Computed values

Formula, Space group, Method, Remark, Volume [Å³ per atom]
TiVNi2Ge4, I4/mmm, DFT-r2SCAN, -, 13.6
Fe2P-type Pt2Ge, P-62m, vdW-DF2, -, 18.0
Cu2InGaSe4, I-4, DFT-r2SCAN, -, 25.2
MnFe3Co, Cm, DFT-PBEsol, doubtful, 10.0
Ti2NbTe6, C2/m, HSE06+D3(BJ), -, 25.0
Nb5O2, I4/mmm, rVV10, -, 14.5
Ba2Cu3AgO4, C2/m, DFT-r2SCAN, -, 17.0
In3Bi3Se8, R-3m, DFT-PBEsol, -, 29.9
LaNiCu2, P-1, r2SCAN+rVV10, -, 16.8
K2Au2ZrTe4, C222, revTPSS, -, 32.5
Ni2SnO4, Fd-3m, DFT-r2SCAN, -, 11.1
Sc2RuGeSi, C2/m, PET-OMat-S (machine-learned potential), -, 17.7